Calculated properties

Zn2Fe(PO4)2 [P-3] by r2SCAN+U -> formation enthalpy -2.20 eV atom⁻¹
InPO4 [Pnma] by DFT-HSE06 -> formation enthalpy -2.12 eV atom⁻¹
half-Heusler TiFeSb by DFT-r2SCAN -> cell volume per atom 18.0 Å³ per atom
Sm4Mg3Al intermetallic [R-3m] by RPBE -> hydrogen adsorption energy calculated with the RPBE functional -0.80 eV
barium bismuth oxide (Ba4Bi2O) [I4/mmm] by r2SCAN+rVV10 -> magnetization M 0.00 μB/atom
cesium bismuth telluride (CsBiTe2) [R-3m] by DFT-r2SCAN -> cell volume per atom 41.5 Å³ per atom
V6IrAl [Pm-3], (210) surface by DFT-r2SCAN -> work function 4.25 eV
ordered Pb4ZnHf0.25Ti0.75Nb2O12 [Cm], (021) surface by DFT-r2SCAN -> γ_surf 0.91 J m⁻²